Ca2Y4Ag3 [Amm2] by WC (remark: doubtful: it includes the strain energy of another functional's geometry) => ΔE_mix vs. P-62m Ca2Ag and P-62m Y2Ag 62.15 meV per atom